Task: estimate the r²SCAN+rVV10 result for calcium and tin co-doped zinc blende GaN, 8.33 at.% Ca and 8.33 at.% Sn on the cation sublattice (0 GPa, Ga40Ca4Sn4N48 quasirandom supercell, single configuration).
Answer: mean qB(Ga) 1.64 e, mean qB(Sn) 1.99 e, mean qB(Ca) 1.45 e and mean qB(N) -1.65 e

Task: estimate the r²SCAN+rVV10 result for layered hexagonal GaN co-doped with 16.7 cat% Mg and 16.7 cat% Si, held flat (lattice-matched in plane to wurtzite (0001), biaxially strained by 0%, one SQS supercell (Ga32Mg8Si8N48)).
Answer: mean qB(Ga) 1.69 e, mean qB(Mg) 1.70 e, mean qB(Si) 3.14 e and mean qB(N) -1.94 e